Computed values

Formula	Symmetry	Case	Functional	Remark	Specific surface energy [J/m²]
PbBr₂(100)	P4₂/mnm	7.0 Å thick	DFT (PBEsol)	-	0.12
fcc Ir	Fm-3m	(110) surface, 4.1 Å film	r²SCAN+rVV10	doubtful: it includes the strain energy of another functional's geometry	3.41